First-principles data

According to DFT-PBE, TiSiC$_{2}$ (P3m1) (at 3 GPa) (remark: doubtful) has a hole eff. mass (directional harmonic avg.) of 0.700 m0.
According to DFT-PBEsol, nickel (Ni) (opposite spins on successive (001) layers) has a maximum local spin moment of 0.000 μ_B and a ΔE relative to the ferromagnetic (FM) start of 50.36 meV per Ni atom. As measured, Ni (fcc, Fm-3m) has an ordered moment of 0.6 μB (for Ni, 0 K, neutron diffraction).